According to r²SCAN on r²SCAN+rVV10 geometries, a surface Hf atom (bonded to 5 O, and to S of the adsorbate; 0.8 Å below the adsorbate-free surface's top heavy atom) beside intact adsorbed EtSH on bare m-HfO2(001) surface (surface concentration Γ = 0.95 nm⁻²) (remark: the surface is metastable, as it has a lower form; at best metastable, as a reacted form is lower) has a net Bader charge of the hafnium atom in the ground state of 2.57 e and a QTAIM charge of Hf in the presence of the core hole, including the hole's charge of 2.66 e. According to optB88-vdW//rev-vdW-DF2, CH3CHCHC(CH3)O* → CH3CCHC(CH3)O* + H* on the Si-terminated CoSi2(111) surface (remark: not checked against measurements) has a reaction energy with each species adsorbed separately of 0.22 eV. At the harmonic transition-state theory on optB88-vdW//rev-vdW-DF2 level, the dissociation of adsorbed CH3CH(CH3)OH into adsorbed CH3CH(CH2)OH and H on Ru(0001) at an EtCp precoverage of 1.9 nm⁻² (1.59 nm² surface supercell) (remark: the same calculation in rev-vdW-DF2 missed its lab check on clean surfaces' barriers; any barrier to entering the layer is left out; may be too fast, as any rise to the separated fragments isn't counted) shows a base-10 logarithm of the reaction probability per incident gas molecule at 300 °C, if not blocked by the layer of -4.9. According to r²SCAN+rVV10, h-BN-like ZnO with 50% Cd substitution on the cation sublattice, layers constrained to be planar (stress-free, Zn24Cd24O48 SQS supercell, one configuration) (remark: not checked against measurements) has an a-axis lattice constant of 3.620 angstrom and a c-axis lattice constant of 4.620 angstrom.